Computed values

r2SCAN run on a-InGaZnO (In:Ga:Zn = 3:1:2), In atom (bonded to 6 O; 2.61 Å from the defect) at an O vacancy holding one H (charge +1; as H on metal; the missing O was bonded to 3 In and 1 Zn; nearest metals Zn at 1.7 Å, In at 2.2 Å, In at 2.5 Å, In at 2.6 Å and In at 3.4 Å) (remark: such values missed their lab check, which had only other elements; a learned potential made the glass; includes a lasting rearrangement of the glass) finished: quadrupole coupling constant C_Q of ¹¹⁵In = 178 MHz, asymmetry parameter η of the electric field gradient tensor = 0.55
r²SCAN with semicore states run on a-InGaZnO (In:Ga:Zn = 2:1:1), O atom (bonded to 3 In and 1 Zn at 2.03 to 2.29 Å), quenched, defect-free, sample ID 2 (remark: such values missed their lab check; a learned potential made the glass) finished: oxygen-17 quadrupolar coupling C_Q = 2.04 MHz
r²SCAN+rVV10 on r²SCAN geometries run on Ga atom inserted into amorphous SiBCN containing 8% H, total cell charge 0, mean over cells of the lowest-energy site (remark: not checked against measurements; the glass is a bond-switching model; the guest binds to a flaw of the glass in some cells; the glass settled further in some cells) finished: heat of solution relative to bulk Ga = 0.16 eV, incorporation energy relative to an isolated Ga atom = -2.87 eV
rev-vdW-DF2 run on the sublimation Cu2(C10H21N2)2(s) → Cu2(C10H21N2)2(g) (C10H21N2 has SMILES CCC(C)N=C(C)[N-]C(C)CC), molecular crystal, space group C2/c, 2 formula units per primitive cell, an ordered model of a disordered crystal (remark: this method missed its lab check on differences between like compounds; the crystal's structure is less sure, from a coarse mesh; this functional's sublimation energies depend on the pseudopotentials) finished: static sublimation energy without vibrational contributions = 137.6 kJ/mol, solid-to-gas enthalpy change at 298 K = 136.9 kJ/mol, intermolecular cohesive energy (molecules fixed in their crystal conformation) = 151.9 kJ/mol, energy change upon gas-phase geometry optimization of a molecule extracted from the crystal = -14.4 kJ/mol
r2SCAN run on hexagonal TaN in P-6m2, no. 187, structure type WC, tensile axis ∥ [10-11], other σij = 0 finished: length of the most stretched Ta–N bond at 11.7% tensile strain = 2.584 Å, length of the most stretched Ta–N bond at 12.5% tensile strain = 2.618 Å, length of the most stretched Ta–N bond at 13.8% tensile strain = 2.677 Å, length of the most stretched Ta–N bond at 15% tensile strain = 2.732 Å
r2SCAN run on Mg on the Ni site at the (110) twin boundary in MnP-type NiSi, A = 0.68 nm² per solute (remark: not checked against measurements; the fracture surfaces are metastable) finished: free-surface minus interface segregation energy per solute atom (Rice-Wang, negative = embrittling), with the most stable site on either fracture surface = -2.34 eV, change in work of separation per area, solute in the most favourable surface site on either side of the fracture = -0.55 J m-2, free surface segregation energy E_seg (bulk NiSi substitutional reference, solute in its lowest-energy site on either fracture surface, exothermic negative) = -3.20 eV
HSE06-D3(BJ)//r²SCAN+rVV10 run on F-covered Si(110) with one adatom bound to each topmost Si, etch step (*Si)(*SiF)SiF2 + HF(g) → (*Si)SiF3 + *SiHF (HF breaking the Si-Si chain bond; once the site has reacted with 1 F2), 1.25 nm² surface cell (remark: its k-points omit Γ, so the gap may be too wide) finished: calculated energy gap Eg of the thin slab with its surface states prior to the reaction = 2.45 eV, vacuum-aligned HOMO level of the starting slab = -7.45 eV, vacuum-referenced lowest unoccupied eigenvalue of the slab prior to the step = -4.99 eV, calculated energy gap Eg of the thin slab with its surface states at the transition state = 2.45 eV, calculated bandgap of the thin slab with surface states in the adsorbed-product configuration = 2.43 eV
RPBE + transition-state theory with r²SCAN vibrations run on cubic CoSi2 in Fm-3m, no. 225, Co monovacancy (remark: the same calculation in r2SCAN missed its lab check on diffusion in compounds; the vibrations may not be converged with the k-points; an unusually small prefactor, for which the harmonic approximation is untested) finished: log10 of the defect diffusion coefficient in cm²/s at 300 °C = -22.9
PBEsol + Boltzmann transport run on tetragonal YRu2Si2 in I4/mmm, no. 139 (remark: the same calculation in r2SCAN missed its lab check) finished: electron mean free path in the a direction at 295 K, as the ρλ product over the electron-phonon resistivity = 8.22 nm, electron mean free path λ along c at 295 K, from the ρλ product and the phonon-limited resistivity = 8.67 nm, λe along a (current-weighted, T = 295 K) = 8.79 nm, c-axis electron mean free path at 295 K (current-weighted average) = 9.16 nm
HSE06 run on F on O's site in amorphous In-Zn oxide (In:Zn = 2:1), Fermi level at the conduction band minimum, against ½F2 and ½O2 (remark: a learned potential made the glass; not checked against measurements; some sites trap no further electrons) finished: σ(E_f) over sites, q = +1 = 0.29 eV
r²SCAN with semicore states run on amorphous InGaZnO4 of low density (5.53 g/cm³), O atom (bonded to 3 Ga at 1.88 to 1.90 Å), defect-free, quenched sample 6 (remark: such values missed their lab check; a learned potential made the glass) finished: oxygen-17 quadrupolar coupling C_Q = 5.15 MHz
HSE06-D3(BJ)//r²SCAN+rVV10 run on β-phase Si3N4(0001) with surface group densities of 6.0 nm⁻² (NH2) and 6.0 nm⁻² (NH), reaction N-H* + ZrCp(NMe2)3 → N-Zr(C5H5)(NMe2)2* + HNMe2 (first ligand exchange), 1.50 nm² surface cell (remark: r2SCAN+rVV10 missed its lab check on barriers; includes a rearrangement after desorption) finished: overall activation energy, largest rise from any state to a later one, with desorption included = 1.10 eV
binary-encounter-Bethe (BEB) theory on Hartree-Fock orbitals with an ωB97M-V threshold run on gaseous Ga(OAc), name: (acetato)gallium (remark: not checked against measurements) finished: ⟨σ_ion v⟩ for Maxwellian electrons at kT_e = 2 eV = 2.4e-16 m³/s, ⟨σ_ion v⟩ for Maxwellian electrons at kT_e = 3 eV = 1.8e-15 m³/s, ⟨σ_ion v⟩ for Maxwellian electrons at kT_e = 5 eV = 1.1e-14 m³/s, ⟨σ_ion v⟩ for Maxwellian electrons at kT_e = 10 eV = 6e-14 m³/s
LAK on r²SCAN geometries run on a-InGaZnO (In:Ga:Zn = 1:1:2), O atom (bonded to 3 In at 2.04 to 2.09 Å), quenched, defect-free, sample ID 5 (remark: such values missed their lab check; a learned potential made the glass) finished: oxygen-17 quadrupolar coupling C_Q = 5.65 MHz
rev-vdW-DF2//r²SCAN+rVV10 run on Cu(100) with 1.0 Cl per nm² on its terrace, etch step *Cu + *Cl → CuCl(g) (the Cu is an adatom, and takes Cl from the terrace), 1.01 nm² cell (remark: not checked against measurements; a higher saddle may lie on the way) finished: energy barrier = 0.21 eV, backward barrier from the adsorbed product state = 0.10 eV, overall energy barrier, desorption included (largest energy rise from any state to any later state) = 2.81 eV
r²SCAN+rVV10 run on ZrO2 in the polar orthorhombic Pca2_1 phase, (001) film, -3% biaxial strain, homogeneous switching via Pbcm with O crossing the cation planes finished: volume per cation site (TS) = 32.34 Å³, calculated E_gap (at the transition state) = 4.2 eV
RPBE run on single Ir adatom at an Cu-substituted A-type step of Ir(111), with every second edge atom replaced by Cu (remark: the same calculation in r2SCAN+rVV10 missed its lab check on metal adatoms; the added element's arrangement is assumed) finished: energy change on adsorbing a free atom at the step's foot (negative if bound) = -5.912 eV
ωB97M-V//ωB97X-D3(BJ) run on electron-induced cleavage of a free Ga(CF3)2 molecule into neutral Ga(CF3), the CF3⁺ fragment ion and 2 outgoing electrons (remark: not checked against measurements) finished: Eth (thermochemical, 0 K) = 10.04 eV
r²SCAN on HSE06 geometries run on orthorhombic Si2N2O in Cmc2_1, no. 36, complex formed by Si-site Al and interstitial H, charge +1, spin 1/2, about C1 symmetry, nucleus: O with 2 Si at 1.61 to 1.65 Å, 2.68 Å from the atom with the most spin finished: nuclear quadrupole coupling constant of ¹⁷O = -4.87 MHz, net spin within the atom's Voronoi cell = 0.027 electrons
r²SCAN ΔSCF on r²SCAN+rVV10 geometries run on amorphous HfO2 with 6.7 OH per nm², Si atom (in Cl5Si2; bonded to 2 Cl and Si, and to O of the surface) of reacted Si2Cl6 (split into Cl5Si2 (on O) and Cl (with no bond to the surface)), coverage 0.84 per nm² (remark: its lab check passed, but had no case like this; one small patch, and a learned potential made the glass; other products may be lower) finished: Si 2p3/2 BE (vs. E_vac of the adsorbate-free surface, one-point calibration to experiment) = 106.88 eV
rev-vdW-DF2 run on RhH(CO)3(ads) → Rh(CO)3(ads) + H(ads) on the Rh(111) surface (remark: this method missed its lab check) finished: Ea from the adsorbed reactant = 0.17 eV
ωB97M-V//ωB97X-D3(BJ) run on gaseous SnH2(NMe2)2, name: bis(dimethylamido)dihydridotin (remark: not checked against measurements; the ion is at best metastable) finished: adiabatic electron affinity = -0.02 eV, VDE (anion) = 1.35 eV
CCSD(T)//PBE0-D3(BJ) run on gas-phase reaction TaF4(OH) → TaF3(OH) + F finished: bond dissociation enthalpy at 298 K = 587.0 kJ/mol
HSE06 on r²SCAN geometries run on amorphous In-Ga-Zn oxide (In:Ga:Zn = 3:1:1), O atom (of a hydroxyl; neighbours Zn at 2.11 Å (which has 4 O), In at 2.26 Å (6 O), In at 2.28 Å (5 O); H at 0.977 Å; 0.98 Å from the defect) at interstitial H (charge +1; as a hydroxyl; nearest metals In at 2.6 Å, In at 2.7 Å, Zn at 2.9 Å, In at 2.9 Å and In at 3.1 Å) (remark: such values missed their lab check; a learned potential made the glass) finished: oxygen-17 quadrupolar coupling C_Q = -5.69 MHz, asymmetry parameter η of the electric field gradient tensor = 0.81